According to r2SCAN+SOC, BeMgSn2As4 (I-42m) has an E_f of -0.32 eV/atom.
At the DFT (LDA) level, Cd2HgZnSe4 (R3m) shows an E_f of -0.44 eV/atom.
At the DFT-r2SCAN level, CdZn2SSe2 (Cm) shows an E_f of -0.84 eV/atom.
According to PET-OMat-S (machine-learned potential), Au2CdI4 (I-42m) has an E_f of -0.35 eV/atom.
At the optPBE-vdW level, TiHfW2N4 (Pmm2) (remark: doubtful: it includes the strain energy of another functional's geometry) shows an E_f of -1.00 eV/atom.
According to DFT (LDA), NaRhF6 (R-3) has an E_f of -2.03 eV/atom.
According to PET-OMat-S (machine-learned potential), ZrNbSb (I4/mmm) has an E_f of -0.52 eV/atom.
At the mBEEF level, Ba2ZnGa (P4/mmm) shows an E_f of -0.24 eV/atom.
According to DFT-PBEsol, ZnPd2In (Fm-3m) has an E_f of -0.53 eV/atom.
At the DFT-PBEsol level, Rb6Au2IBr3 (C2) shows an E_f of -1.21 eV/atom.
According to DFT-PBEsol, Ge11Si5 (P3m1) has an E_f of 0.02 eV/atom.
According to rSCAN, In2AlGaPAs3 (Cm) (remark: doubtful: it includes the strain energy of another functional's geometry) has an E_f of -0.46 eV/atom.
At the rVV10 level, Cs2AgGaCl6 (Fm-3m) shows an E_f of -1.56 eV/atom.
At the vdW-DF-cx level, TaNi5 (P-62m) shows an E_f of -0.23 eV/atom.
At the DFT (LDA) level, HBiS2 (C2/m) (remark: doubtful: it includes the strain energy of another functional's geometry) shows an E_f of -0.33 eV/atom.
At the MS0 level, Zr4CP3 (Pm-3m) shows an E_f of -1.08 eV/atom.
According to DFT-HSE06, CuAuAgIn (P4_2/mmc) has an E_f of -0.11 eV/atom.
According to DFT-r2SCAN, Ba2CdF6 (P-3m1) has an E_f of -3.58 eV/atom.
According to DFT-r2SCAN, Ti6AlSn (P4/mmm) has an E_f of -0.29 eV/atom.
At the DFT-PBEsol level, stannite Cu2HgSiTe4 (I-42m) shows an E_f of -0.08 eV/atom.
According to DFT-HSE06, CdRh2In (Fm-3m) has an E_f of -0.51 eV/atom.
At the DFT-r2SCAN level, AcZn2VN4 (I-42m) shows an E_f of -0.83 eV/atom.
According to MACE-MPA-0 (machine-learned potential), Zn2Ni3As (R-3m) has an E_f of -0.17 eV/atom.
According to DFT-PBEsol, WRuNi2 (I-4m2) has an E_f of -0.06 eV/atom.